First-principles data

Y₃AlO₆ (space group Cm) by PBEsol => mean distance from the Y site to its first shell of neighbours 2.249 Å
Y4N3F3 (space group C2) by PBEsol => mean distance from the Y site to its first shell of neighbours 2.304 Å